Simulation summary

PBEsol predicts that MnRuIrGa in R3m has a magnetization M of 0.00 Bohr magnetons per atom.

LDA gives orthorhombic ordered SrS0.25Se0.75 in #65 a volume per atom of 28.1 A^3/atom.

HSE06 predicts that trigonal Sc2Ge2O5 in #164 has a computed band gap Eg of 1.59 eV.

PBEsol predicts that ilmenite-type lithium niobate in #148 has a Voigt–Reuss–Hill shear modulus of 39.92 GPa, a VRH Young's modulus of 104.1 GPa, an elastic tensor component C11 of 219.8 GPa, an elastic tensor component C12 of 108.1 GPa and an elastic tensor component C13 of 20.87 GPa. Measurements on LiNbO3 (R3c) find a shear modulus of 68 GPa and a Young's modulus of 170 GPa.

BLYP gives In2Ga3N5 in R3m (remark: doubtful: it includes the strain energy of another functional's geometry) a heat of formation of -0.19 eV per atom.

LDA gives barite-type barium chromate (remark: doubtful: it includes the strain energy of another functional's geometry) a heat of formation of -2.80 eV per atom. Experimentally, it has a formation enthalpy of -1446 kJ/mol (298 K).

HSE06+D3 predicts that monoclinic ScSbSe3 in #11 ((001) plane strained biaxially by +0.8%) has a unit-cell edge length a of 7.044 angstrom, a unit-cell edge length b of 3.911 angstrom, a c lattice constant of 9.735 angstrom, a density ρ of 4.998 g/cc, an average nearest-neighbor distance ⟨dNN⟩ of 2.669 angstrom and a minimum first-shell coordination distance d_min of Sc of 2.696 angstrom.

PBEsol predicts that orthorhombic BaPbSn2O6 in #38 ((001) plane strained biaxially by +0.5%) has a conduction-band effective mass of 0.35 m_0.